r2SCAN+rVV10 gives CF4 adsorbed on GaN(0001), with NH2 on three in four of the top Ga atoms and NH3 on the rest (coverage 0.95 per nm², intact) (remark: the slab has an unscreened polarization field) a smallest interatomic distance between non-bonded adsorbate F and surface H atoms of 2.65 Å and a largest Δd(C-F) on adsorption of 0.001 Å.